| Compound | Space group | Functional | Result |
|---|---|---|---|
| CsLiPuBr5 (cesium lithium plutonium bromide) | C2/c, #15 | r2SCAN+rVV10 | E_form -1.89 eV per atom |
| PbCd3Cl8 | R-3m | r2SCAN+rVV10 | splitting of the top two valence bands 0.69 eV |
| MgFe3P2 (magnesium iron phosphide) | C2/m, #12 | hybrid DFT (HSE06) | calculated energy gap 0.00 eV |
| La2Ni4CuAs3 (lanthanum nickel copper arsenide) | P-4m2, #115 | DFT (r2SCAN) | bare Drude plasma energy 3.18 eV; lowest bare plasma energy over all polarisations 1.84 eV; lowest plasmon energy 14.59 eV; absorptance averaged over the solar spectrum in the opaque limit 49 %; visible light transmission (VLT) through a 10 nm film 32 %; hyperbolic spectral bandwidth Δ(ħω) 0.00 eV |